Calculated properties

crystal	case	theory	remark	result
the reaction Ni(Me-amd)2* → Ni(Me-amd)* + Me-amd* on Al/Ni-terminated NiAl(110) precovered with 5.5 C2H5 per nm²	1.64 nm² cell, Me-amd: N,N'-dimethylacetamidinate	harmonic transition-state theory on rev-vdW-DF2	this method missed its lab check on clean surfaces' barriers; the barrier may be far too high, as the path may not begin at the reactant's lowest pose; counts from the reactant's rearranged layer; the top may be too high, as its layer is in a higher form than the reactant's; the search may have missed a lower arrangement of the layer; the barrier may be far too high, as the top wasn't joined to the reactant; getting through the layer probably has a higher barrier; no saddle, as the path falls straight to the products; may be too fast, as any rise to the separated fragments isn't counted	log10(s<sub>r</sub>) at 300 °C, with s<sub>r</sub> the reactive sticking coefficient without blocking by the layer -13.4
the reaction Ni(CH2CHCH2)(Cp)* → Ni(cyclo[CCHCHCHCH])(CH2CHCH2)* + H* on Si-terminated NiSi2(111) precovered with 5.2 CH3 per nm²	1.15 nm² cell	harmonic transition-state theory on RPBE//rev-vdW-DF2	only an estimate, as no saddle converged; may be too fast, as any rise to the separated fragments isn't counted	log10(s<sub>r</sub>) at 300 °C, with s<sub>r</sub> the reactive sticking coefficient without blocking by the layer -25.4
dissociation of adsorbed CH<sub>3</sub>CH(CH<sub>3</sub>)OH into CH<sub>3</sub>CH(CH<sub>3</sub>)O* and H* on Ru(0001) bearing 1.3 2,4-dimethylpentadienyl per nm²	1.59 nm² cell, dmpd: 2,4-dimethylpentadienyl	harmonic transition-state theory on r²SCAN+rVV10//rev-vdW-DF2	the same calculation in rev-vdW-DF2 missed its lab check on clean surfaces' barriers; any barrier to entering the layer is left out; may be too fast, as any rise to the separated fragments isn't counted	log10(s<sub>r</sub>) at 300 °C, with s<sub>r</sub> the reactive sticking coefficient without blocking by the layer -0.1
dissociation of adsorbed Rh(CH<sub>2</sub>CHCH<sub>2</sub>)<sub>3</sub> into adsorbed Rh(CH<sub>2</sub>CHCH<sub>2</sub>)<sub>2</sub>(CH<sub>2</sub>CHCH) and H on Rh(100)	-	harmonic transition-state theory on optB88-vdW//rev-vdW-DF2	the same calculation in rev-vdW-DF2 missed its lab check on barriers; it probably has a faster way to split	log10 of the reaction probability per incident gas molecule at 300 °C 0.0
the reaction MoOCl3* → MoCl3* + O* on Mo(110) precovered with 10.7 CO per nm²	1.12 nm² cell	harmonic transition-state theory on r²SCAN+rVV10//rev-vdW-DF2	the same calculation in rev-vdW-DF2 missed its lab check on clean surfaces' barriers; the saddle has no imaginary mode on a rigid slab; an earlier saddle may be higher; may be too fast, as any rise to the separated fragments isn't counted	log10(s<sub>r</sub>) at 300 °C, with s<sub>r</sub> the reactive sticking coefficient without blocking by the layer 0.0
dissociation of CO from adsorbed Ir(acac)(CO)<sub>2</sub>, leaving Ir(acac)(CO)* and CO*, on Ir(111) with 11.2 Al per nm² precovered	1.61 nm² cell, acac: acetylacetonate	harmonic transition-state theory on optB88-vdW//rev-vdW-DF2	the same calculation in rev-vdW-DF2 missed its lab check on clean surfaces' barriers; the surface itself rearranges; the search may have missed a lower arrangement of the layer; a lower path, on which other bonds change too, may exist; DFT didn't follow the whole path; may be too fast, as any rise to the separated fragments isn't counted	log10 of the reaction probability per incident gas molecule at 300 °C 0.0
reaction Cu(Me-amd)* → Cu* + Me-amd* on Al-terminated θ-CuAl2(001) precovered with 2.2 Me-amd per nm²	1.83 nm² cell, Me-amd: N,N'-dimethylacetamidinate	harmonic transition-state theory on r²SCAN+rVV10//rev-vdW-DF2	the same calculation in rev-vdW-DF2 missed its lab check on clean surfaces' barriers; the layer has a lower arrangement that the search missed; the saddle has no imaginary mode on a rigid slab; the surface itself rearranges; any barrier to entering the layer is left out; may be too fast, as any rise to the separated fragments isn't counted	log10(s<sub>r</sub>) at 300 °C, with s<sub>r</sub> the reactive sticking coefficient without blocking by the layer 0.0
SiH<sub>4</sub>(a) → SiH<sub>3</sub>(a) + H(a) on Si-terminated t-MoSi<sub>2</sub>(112) predosed to a coverage of 6.5 I atoms/nm²	1.24 nm² cell	harmonic transition-state theory on r²SCAN+rVV10//rev-vdW-DF2	the same calculation in rev-vdW-DF2 missed its lab check on clean surfaces' barriers; the layer has a lower arrangement that the search missed; the surface itself rearranges	log10(s<sub>r</sub>) at 300 °C, with s<sub>r</sub> the reactive sticking coefficient without blocking by the layer -11.7
SiH<sub>2</sub>Cl<sub>2</sub>(a) → SiHCl<sub>2</sub>(a) + H(a) on Si-terminated t-WSi<sub>2</sub>(112) predosed to a coverage of 18.5 W atoms/nm²	1.24 nm² cell	harmonic transition-state theory on rev-vdW-DF2	this method missed its lab check on clean surfaces' barriers; the layer is metastable; only an estimate, as no saddle converged; may be too fast, as any rise to the separated fragments isn't counted; a reactant or product has no intact minimum; further bonds break past the saddle	log10 of the reaction probability per incident gas molecule at 300 °C 0.0
elementary step Al(CH<sub>3</sub>)<sub>2</sub>Cl* → Al(CH<sub>3</sub>)Cl* + CH<sub>3</sub>* over the Al termination of Al<sub>3</sub>Ti(110) in the presence of preadsorbed fluorine (15.0 atoms/nm²)	1.4 nm² cell	harmonic transition-state theory on optB88-vdW//rev-vdW-DF2	the same calculation in rev-vdW-DF2 missed its lab check on clean surfaces' barriers; the layer has a lower arrangement that the search missed; the barrier may be too high, as the path starts above the reactants' lowest state; the surface itself rearranges; the layer rearranges into a higher form than its reference, and a lower one may exist; may include a further rebuilding of the surface; may be too fast, as any rise to the separated fragments isn't counted	log10(s<sub>r</sub>) at 300 °C, with s<sub>r</sub> the reactive sticking coefficient without blocking by the layer -7.6
surface reaction SiH<sub>3</sub>CH<sub>3</sub>* → SiH<sub>2</sub>CH<sub>3</sub>* + H* over CoSi(100) (Co/Si termination) at an acac coverage of 2.6 per nm²	1.56 nm² cell, acac: acetylacetonate	harmonic transition-state theory on RPBE//rev-vdW-DF2	any barrier to entering the layer is left out	log10(s<sub>r</sub>) at 300 °C, with s<sub>r</sub> the reactive sticking coefficient without blocking by the layer -11.9
the reaction AlH3(N(CH3)3)* → AlH3* + N(CH3)3* on Al-terminated Al3Ta(110) precovered with 7.2 Cl per nm²	1.4 nm² cell	harmonic transition-state theory on RPBE//rev-vdW-DF2	the layer has a lower arrangement that the search missed; the surface itself rearranges; may include a further rebuilding of the surface; may be too fast, as any rise to the separated fragments isn't counted; further bonds break past the saddle	log10(s<sub>r</sub>) at 300 °C, with s<sub>r</sub> the reactive sticking coefficient without blocking by the layer -10.2
the reaction SiH3N(CH3)2* → N(CH3)2* + SiH3* on Si-terminated CoSi2(111) precovered with 4.0 (Cp) per nm²	1.49 nm² cell	harmonic transition-state theory on RPBE//rev-vdW-DF2	the layer has a lower arrangement that the search missed; the barrier may be too high, as the path starts above the reactants' lowest state; the barrier may be too low, as DFT didn't follow the whole path; may be too fast, as any rise to the separated fragments isn't counted	log10(s<sub>r</sub>) at 300 °C, with s<sub>r</sub> the reactive sticking coefficient without blocking by the layer -30.8
reaction Ni(CO)4* → Ni(CO)3* + CO* on Ni-terminated δ-Ni2Si(100) (axes b < a < c) precovered with 4.8 I per nm²	1.05 nm² cell	harmonic transition-state theory on RPBE//rev-vdW-DF2	the saddle has no imaginary mode on a rigid slab; the layer rearranges into a higher form than its reference, and a lower one may exist; may be too fast, as any rise to the separated fragments isn't counted	log10(s<sub>r</sub>) at 300 °C, with s<sub>r</sub> the reactive sticking coefficient without blocking by the layer -9.4
SiH<sub>3</sub>SiH<sub>2</sub>SiH<sub>2</sub>–H bond-breaking step Si<sub>3</sub>H<sub>8</sub>* → SiH<sub>3</sub>SiH<sub>2</sub>SiH<sub>2</sub>* + H* on Si-terminated NbSi<sub>2</sub>(10-12) with 3.9 N(CH<sub>3</sub>)<sub>2</sub> nm⁻² preadsorbed	1.53 nm² cell	harmonic transition-state theory on RPBE//rev-vdW-DF2	the surface itself rearranges; the layer rearranges into a higher form than its reference, and a lower one may exist; any barrier to entering the layer is left out	log10(s<sub>r</sub>) at 300 °C, with s<sub>r</sub> the reactive sticking coefficient without blocking by the layer -19.2
AlCl3* ⟶ AlCl2* + Cl* on a 5.6 nm⁻² Cl-precovered, Al-terminated RuAl(100) surface	A = 1.07 nm²	harmonic transition-state theory on r²SCAN+rVV10//rev-vdW-DF2	the same calculation in rev-vdW-DF2 missed its lab check on clean surfaces' barriers; the saddle has no imaginary mode on a rigid slab; the search may have missed a lower arrangement of the layer; any barrier to entering the layer is left out; may be too fast, as any rise to the separated fragments isn't counted	log10(s<sub>r</sub>) at 300 °C, with s<sub>r</sub> the reactive sticking coefficient without blocking by the layer 0.0
Si<sub>3</sub>H<sub>8</sub>* → SiH<sub>3</sub>SiHSiH<sub>3</sub>* + H* reaction on CO-precovered (6.2 CO/nm²) RuSi(110) of CsCl type with Ru/Si termination	0.97 nm² cell	harmonic transition-state theory on RPBE//rev-vdW-DF2	the barrier may be too high, as the path starts above the reactants' lowest state	log10(s<sub>r</sub>) at 300 °C, with s<sub>r</sub> the reactive sticking coefficient without blocking by the layer -17.3
reaction Ni(dmap)2* → Ni(CH3N(CH3)CH2C(CH3)O)(dmap)* + H* on Ni/Si-terminated NiSi(111) precovered with 3.9 CH3 per nm²	1.54 nm² cell, dmap: 1-dimethylamino-2-propoxide	harmonic transition-state theory on rev-vdW-DF2	this method missed its lab check on clean surfaces' barriers; the barrier may be far too high, as the path may not begin at the reactant's lowest pose; the layer rearranges into a higher form than its reference, and a lower one may exist; may be too fast, as any rise to the separated fragments isn't counted	log10(s<sub>r</sub>) at 300 °C, with s<sub>r</sub> the reactive sticking coefficient without blocking by the layer -8.1
reaction TiCl4* → TiCl3* + Cl* on Al-terminated γ-TiAl(110) precovered with 8.8 Cl per nm²	1.37 nm² cell	harmonic transition-state theory on r²SCAN+rVV10//rev-vdW-DF2	the same calculation in rev-vdW-DF2 missed its lab check on clean surfaces' barriers; the layer has a lower arrangement that the search missed; the surface itself rearranges; the energy of spin polarization is rev-vdW-DF2's; the layer rearranges into a higher form than its reference, and a lower one may exist; the search may have missed a lower arrangement of the layer; may include a further rebuilding of the surface; the layer is metastable; only an estimate, as no saddle converged; the slab's lower magnetic state isn't used; may be too fast, as any rise to the separated fragments isn't counted	log10(s<sub>r</sub>) at 300 °C, with s<sub>r</sub> the reactive sticking coefficient without blocking by the layer -22.0
Cl elimination from adsorbed SiHCl<sub>3</sub> to adsorbed SiHCl<sub>2</sub> on Si-terminated PtSi(011) (lattice axes b < a < c) carrying 15.8 preadsorbed Si/nm²	1.58 nm² cell	harmonic transition-state theory on RPBE//rev-vdW-DF2	the search may have missed a lower arrangement of the layer; the saddle is mainly another motion than the bond's breaking	log10 of the reaction probability per incident gas molecule at 300 °C -13.0